monoclinic NbSiBr₇Cl in C2/m, #12 was studied in r2SCAN+D4, where its volume equals 35 Å³/atom.
Within HSEsol, tetragonal Zn₄CdTe₅ in I-4, #82 is found to have a volume of 29 Å³/atom.